Crystal  Symmetry  Method  Average first-shell bond length around the La site [Å]
La7O5F11  C2  PBEsol  2.455